Calculated properties

At the DFT (PBE) level, PbGe3S2Se2 in Imm2, #44 shows a formation energy of -0.27 eV/atom.

According to DFT (PBE), Ru2CuP2I2 in F-43m, #216 has a formation energy of -0.18 eV/atom.

At the PBE+U level, MnAg6O5 in Cmcm, #63 shows a formation energy of -0.57 eV/atom.

According to DFT (PBEsol), CdGeAs4C2 in P-6m2 has a formation energy of 0.82 eV/atom.

According to DFT (PBE), TiHfPb2O6 in P4/mmm, #123 has a formation energy of -2.35 eV/atom.

According to SCAN, CoPt2Ni in R-3m (remark: doubtful: it includes the strain energy of another functional's geometry) has a formation energy of -0.16 eV/atom.

At the r2SCAN+rVV10 level, SnWS4 in P3m1, #156 shows a formation energy of -0.54 eV/atom.

According to PET-OMat-S (machine-learned potential), ZnGeTe2 in P4/mmm has a formation energy of -0.13 eV/atom.

At the AM05 level, NiBeO2 in P3m1, #156 shows a formation energy of -1.57 eV/atom.

According to SCAN, TiCoAl2 in P4/mmm (remark: doubtful: it includes the strain energy of another functional's geometry) has a formation energy of -0.54 eV/atom.

At the PET-OMat-S (machine-learned potential) level, Al2RhTi in R-3m, #166 shows a formation energy of -0.44 eV/atom.

According to PBE+U, Mn2K2Rb4O5 in P4_2/mnm, #136 has a formation energy of -1.49 eV/atom.

At the DFT (PBEsol) level, AgLi5Cl6 in P-3m1, #164 shows a formation energy of -1.63 eV/atom.

At the optB88-vdW level, LaScIr4 in F-43m shows a formation energy of -0.74 eV/atom.

According to optB86b-vdW, VGa2 in P6222 (remark: doubtful: it includes the strain energy of another functional's geometry) has a formation energy of -0.04 eV/atom.

At the SevenNet-l3i5 (machine-learned potential) level, B6N5P in P-6m2, #187 (remark: doubtful: it includes the strain energy of another functional's geometry) shows a formation energy of -0.48 eV/atom.